First-principles data

Calculations on an ordered monolayer of the carboxylic acid C7H5F9O2 (R-COOH → RCOO* + H*, R = 1H,1H,2H,2H-perfluorohexyl, H* on a surface anion) on bare AlN(10-10) (2.59 molecules per nm², 2 per cell) with r2SCAN+rVV10 on rev-vdW-DF2 geometries (remark: not checked against measurements) yield a reaction energy per molecule relative to the uncoated surface and gas-phase molecules (negative = favorable) of -5.38 eV.
Calculations on the Y(Zr)-Al(Zr) complex in monoclinic zirconia [P2₁/c, No. 14] (charge -1, spin 1/2, about C1 symmetry, nucleus: Zr with 7 O at 2.08 to 2.22 Å, 3.2 Å from the atom with the most spin) with r2SCAN on HSE06 geometries (remark: this charge is never the stable one; the isotropic part is numerically unsure by about 3 MHz; the isotropic part lacks core polarization; in a test radical the isotropic part was over 25% off the all-electron value) yield an isotropic component of the ⁹¹Zr hyperfine tensor of 5.02 MHz.
Calculations on wurtzite AlN with Mg on 12.5% of the cation sites and Ge on 12.5% of the cation sites (stress-free, one quasi-random Al36Mg6Ge6N48 cell, uniform polarization reversal through the layered hexagonal structure) with DFT-r2SCAN (remark: not checked against measurements) yield an energy barrier to polarisation reversal, ΔEb of 244.9 meV per formula unit, an energy offset of the reversed-polarization state from the starting state, without dopant migration of -3.3 meV per formula unit and a spontaneous polarisation along c, taken as half the switched charge of 132.8 μC/cm2.
With PBEsol on r2SCAN+rVV10 geometries, we obtain for a ferroelectric Pca2_1 ZrO₂(001) film sandwiched between Mo(110) electrodes under short-circuit conditions (8 cation planes thick, bcc Mo strained to fit the film, abrupt single-domain model, polarization counted from cubic fluorite, with 1/2 H added for each outermost cation at its top interface, polarized away from the top interface) (remark: not checked against measurements; includes any change in the interface's reconstruction) an interface hydrogenation energy with respect to the stoichiometric interface and H₂ at 0 K, with no corrections applied of -0.48 eV per H added.
With rev-vdW-DF2, we obtain for the band of the bend of OH bonded to Al and Si (one mode per cell) at the reacting site before the step Al-O-H* + HfCl4 → Al-O-HfCl3* + HCl (earlier: AlMe3 monomer binds at O-H and loses Me as CH4, then H2O replaces the grafted group's Me with OH, releasing CH4 (twice)) on α-cristobalite SiO2(101) with 4.9 single silanols per nm² (1.6 nm² cell) (remark: not checked against measurements) an IR intensity per cell with the field normal to the surface of 130 km/mol.
With optB86b-vdW on r2SCAN geometries, we obtain for dissolved Pt in HfC [Fm-3m] (rich limits set by the pure elements or spontaneous vacancies, ignoring other compounds) (remark: not checked against measurements) an equilibrium Ea for interstitial diffusion from the ground-state site, Hf-rich of 7.04 eV and an equilibrium Ea for interstitial diffusion from the ground-state site, C-rich of 6.61 eV.
With r2SCAN ΔSCF on r2SCAN+rVV10 geometries, we obtain for a Cl atom (bonded to Al, and to Hf of the surface) of intact adsorbed AlMe2Cl on clean (001)-oriented monoclinic HfO₂ surface (coverage 0.95 per nm²) (remark: its lab check passed, but had no case like this; the surface is metastable, as it has a lower form; a bond of the surface opens) a Cl 2p3/2 BE (vs. E_vac of the adsorbate-free surface, one-point calibration to experiment) of 205.01 eV.
Calculations on a surface Ga atom (bonded to 3 O, and to C of the adsorbate; 0.1 Å above the adsorbate-free surface's top heavy atom) beside reacted GaEt3 (split into C4H10Ga (on O) and C2H5 (on Ga)) on bare β-Ga2O3(010) (coverage 0.73 per nm²) with r2SCAN ΔSCF on r2SCAN+rVV10 geometries (remark: its lab check passed, but had no case like this; the surface is metastable, as it has a lower form; other products may be lower) yield an EB(Ga 2p3/2) − EB(substrate Ga 2p3/2) of -0.47 eV, an initial-state contribution to the Ga 2p3/2 core-level shift relative to the substrate peak of -0.25 eV and a relaxation contribution to the Ga 2p3/2 chemical shift with respect to the substrate peak of -0.22 eV.
With DFT-r2SCAN, we obtain for an O atom (bonded to 1 In and 2 Ga; 3.61 Å from the defect) at interstitial H (charge -1; as a hydroxyl; nearest metals Ga at 2.3 Å, Ga at 2.6 Å, In at 2.6 Å, Ga at 2.6 Å and In at 2.7 Å) in In-Ga-O in the amorphous phase (In:Ga at. ratio 1:1) (remark: such values missed their lab check; a learned potential made the glass; metals trap two of the electrons, and in HSE06 such forms are almost never as stable as charge +1; includes a lasting rearrangement of the glass) an electric quadrupole coupling constant C_Q of the O-17 nucleus of 4.25 MHz and a quadrupolar asymmetry of 0.41.
With HISS, we obtain for V_Ga near the SiO₂/GaN(11̄00) interface (3.4 Å into the GaN from interface 2, at a site bonded to 4 N, Fermi level at the VBM of GaN, against α-Ga) (remark: one site in one model; a broken-symmetry spin state; a hybrid's energy for a metal is a doubtful reference; not checked against measurements) a formation energy (q = +1) of 6.72 eV.
Calculations on the product complex for the gas-phase ligand-exchange reaction NiCl₂ + Zn(C₂H₅)₂ → Ni(C₂H₅)Cl + Zn(C₂H₅)Cl (triplet) with r2SCAN-D4//ωB97X-D3(BJ) (remark: not checked against measurements) yield a 298 K enthalpy referenced to the isolated reactants of -139.3 kJ mol⁻¹.
With PBEsol on r2SCAN geometries, we obtain for Li substituting for Ru in amorphous Ru₅₀Ti₅₀ (mean over sites) (remark: the same calculation in r2SCAN missed its lab check; a learned potential made the glass; only 2 sites gave a value; sites were chosen for an easy hop of the host's atom) a relative activation energy for vacancy hopping vs Ru (barrier difference less binding) of -0.08 eV.
Calculations on a Li(Al) center in ordered In₀.₁₂₅Al₀.₈₇₅N [Cm, No. 8] (an ordered alloy, on the 2a site with 4 N neighbours at a mean 1.91 Å) with DFT-HSE06 yield a nearest-neighbour distance dNN of Li (neighbour: N), charge 0 of 1.89 Å, a Δr(Li) from the lattice site, q = 0 of 0.24 Å, a nearest-neighbour distance dNN of Li (neighbour: N), charge -1 of 2.00 Å, a Δr(Li) from the lattice site, q = -1 of 0.20 Å, a nearest-neighbour distance dNN of Li (neighbour: N), charge -2 of 2.03 Å and a Δr(Li) from the lattice site, q = -2 of 0.01 Å.
With DFT-HSE06, we obtain for a Bi(Si) center in disilicon dinitride oxide (Si₂N₂O) [Cmc2₁, No. 36] (charge -2, spin 1/2, about C1 symmetry, nucleus: N with 2 Si at 1.64 Å, 2.65 Å from the atom with the most spin) (remark: this charge is never the stable one) an a_iso(¹⁴N) of 34.8 MHz, a ¹⁴N dipolar HFCC A_dip (A∥ = A_iso + 2A_dip) of 5.55 MHz, a site spin magnetisation (Voronoi-cell integration) of 0.120 electrons, a s contribution to the site's PAW-sphere spin magnetisation of 0.012 electrons and an atomic p spin population ρp (PAW sphere) of 0.073 electrons.
With r2SCAN-D4//ωB97X-D3(BJ), we obtain for the gas-phase dissociative electron attachment e⁻ + Se(NEt2)(OH) → Se(OH)⁻ + NEt2 (remark: not checked against measurements) an Eth (thermochemical, 0 K) of 0.36 eV.
With rev-vdW-DF2, we obtain for the reaction SiH2Cl2* → SiH2Cl* + Cl* on Ni-terminated δ-Ni2Si(100) (axes b < a < c) precovered with 5.7 Cl per nm² (1.05 nm² cell) (remark: this method missed its lab check on clean surfaces' barriers; the layer rearranges into a higher form than its reference, and a lower one may exist; the barrier may be too high, as the path starts above the reactants' lowest state) a forward barrier Ea,fwd, referenced to the adsorbed reactant of 0.74 eV.
Calculations on In migration along the Ti-terminated Rh(111)/TiN(111) coincidence interface (matched at 16:13 surface cells, rotated by 13.9°, TiN strained by -0.4% and -0.4%) with RPBE (remark: the same calculation in r2SCAN missed its lab check; an idealized interface) yield an E(substitutional In) − E(most stable In state there) of 0.00 eV.
Calculations on the Si(Ge)-Hf(Ge) complex in hexagonal germanium dioxide (charge +1, spin 1/2, about C1 symmetry, nucleus: Ge with 4 O at 1.73 to 1.76 Å, 3.48 Å from the atom with the most spin) with DFT-HSE06 (remark: HSE06, which gave the structure, may spread the hole too far; the isotropic part lacks core polarization) yield a ⁷³Ge A-tensor principal component with the smallest absolute value of 2.86 MHz, a ⁷³Ge principal hyperfine coupling constant of intermediate magnitude of 3.09 MHz and a largest-magnitude principal value of the ⁷³Ge hyperfine tensor of 3.22 MHz.
With DFT-r2SCAN, we obtain for the O-site Cl dopant in amorphous InGaZnO (In/Ga/Zn = 2/1/1) (mean over sites) (remark: a learned potential made the glass; not checked against measurements; a lower hop is often missed; one hop doesn't show how mobile it is) a minimum migration barrier for a single Cl hop in the +1 charge state of 1.76 eV.
With harmonic transition-state theory on r2SCAN+rVV10//rev-vdW-DF2, we obtain for the reaction Ni(tmeda)Cl* → NiCl* + tmeda* on Ni/Si-terminated NiSi(010) (axes b < a < c) (tmeda: tetramethylethylenediamine) (remark: the same calculation in rev-vdW-DF2 missed its lab check on barriers; the saddle has no imaginary mode on a rigid slab; the surface itself rearranges) a log10 of the forward rate constant in s⁻¹ at 200 °C of 9.0, a log10 of the forward rate constant in s⁻¹ at 300 °C of 9.6, a log10 of the forward rate constant in s⁻¹ at 400 °C of 10.1 and a log10 of the backward rate constant in site⁻¹ s⁻¹ at 300 °C and unit coverages of 7.1.
With DFT-HSE06, we obtain for B on Si's site next to a vacancy of Si in 3C-SiC [F-43m] (3C polytype, charge -1, spin 1, about Cs symmetry, nucleus: Si with 4 C at 1.84 to 1.90 Å, 3.73 Å from the atom with the most spin, mean of 2 alike) (remark: the ground state is unsure; may be spin-contaminated; the isotropic part lacks core polarization) a Si-29 contact hyperfine constant of 15.1 MHz and an anisotropic HF interaction constant b for ²⁹Si (defined by A∥ = a + 2b) of 0.40 MHz.
Calculations on HF-induced splitting of SiH(GeH₃)₂-OH (SiGe model cluster) at its Si–O bond under aqueous conditions (3 further explicit waters, etchant at 1 mol/L, associative path) with ωB97M-V/SMD//B3LYP-D4 (remark: this method missed its lab check) yield a ΔG‡ at 25 °C (maximum rise in G from the reactants or any prior minimum) of 57.5 kJ mol⁻¹, a log10 of the pseudo-first-order Eyring rate constant per bond in s⁻¹ at 25 °C and 1 mol/L etchant of 2.7 and a log10 of the bimolecular Eyring rate constant per bond (L mol⁻¹ s⁻¹, 25 °C, dilute limit) of 2.7.
Calculations on the product complex of the gas-phase silylation TaH3Cp2 + SiH4 → TaH3(SiH3)Cp + CpH (singlet) with r2SCAN-D4//ωB97X-D3(BJ) (remark: not checked against measurements) yield a 298 K enthalpy referenced to the isolated reactants of 57.2 kJ mol⁻¹.
With harmonic transition-state theory on RPBE//rev-vdW-DF2, we obtain for the reaction Al(iPr-amd)(C2H5)* → Al(iPr-amd)* + C2H5* on Al-terminated Ni2Al3(10-11) (iPr-amd: N,N'-diisopropylacetamidinate) (remark: the barrier may be far too high, as the top wasn't joined to the reactant; no saddle, as the path falls straight to the products) a log10 of the forward rate constant in s⁻¹ at 200 °C of 11.9, a log10 of the forward rate constant in s⁻¹ at 300 °C of 12.4, a log10 of the forward rate constant in s⁻¹ at 400 °C of 12.7 and a log10 of the backward rate constant in site⁻¹ s⁻¹ at 300 °C and unit coverages of 13.1.